1. monoclinic ZrO2 (P21/c), F on O's site next to Sr on Zr's site, charge 0, spin 1/2, on the O site with 3 Zr at a mean 2.09 Å, about C1 symmetry, nucleus: Zr with 7 O at 1.99 to 2.37 Å, 2.12 Å from the atom with the most spin: PBEsol on HSE06 geometries (remark: this charge is never the stable one) quadrupole coupling eQVzz/h of ⁹¹Zr -44.1 MHz, net spin on the atom (in its Voronoi cell) -0.010 electrons